PtSiZr [F-43m], (110) facet, 6.4 Å film by rev-vdW-DF2 => WF 4.14 eV
Co2B, (101) film, about 8 Å thick by optB88-vdW => computed band gap 0.00 eV
WMo, (001) film, about 13 Å thick ({110} on the underlying cubic axes), with Nb for the outermost Mo by DFT-PBEsol => nearest-neighbor distance averaged over all atoms 2.688 Å, z_max − z_min of the atomic positions 11.27 Å
Al6As2PSb3 [P31m] by DFT-PBEsol (remark: doubtful: the gap is so narrow that the bands may be inverted) => directionally averaged hole effective mass (harmonic mean) 0.239 m₀
C54 Ge2Ti [Fddd], (100) facet, 7.6 Å film by DFT (LDA) => computed band gap 0.00 eV [expt.: bulk Ge2Ti (Fddd): band gap 0 eV (metallic, no gap)]
FeNi [P-6m2], (11-20) facet, 3.7 Å film by RPBE (remark: doubtful: it includes the strain energy of another functional's geometry) => surface energy per unit area 2.17 J/m2
Ta2NbTe6 [C2/m] by DFT-PBEsol => length of lattice vector a 14.59 Å, lattice parameter b 3.607 Å, lattice parameter c 9.330 Å, ρ_calc 8.826 g/cm3, nearest-neighbor distance averaged over all atoms 2.729 Å, cell angle beta (conventional cell) 110.7 degrees
ordered In0.25Ga0.75N [Pm], neutral N vacancy (site 3 of 4), 32-atom cell, from the pure elements by DFT-PBE => formation enthalpy 2.62 eV
G-phase Al12Mn, (001) facet, 11.1 Å film by DFT-PBEsol => WF 4.03 eV
O2Si [Cc], (010) facet, 4.4 Å film by DFT (LDA) (remark: doubtful: it includes the strain energy of another functional's geometry) => surface energy per unit area 0.64 J/m2 [expt.: O2Si (amorphous): mean surface energy 0.259 J/m² (296 K, surface in air, HF solution calorimetry)]
HfO2 [P42/nmc], (100) surface, 8.9 Å film by HSE06@PBE => electron affinity 1.39 eV [expt.: HfO2 (phase not stated): electron affinity 2.5 eV]
BaCd2Sb2 [P-3m1], (10-11) facet, 7.3 Å film by DFT-PBEsol => surface energy per unit area 0.32 J/m2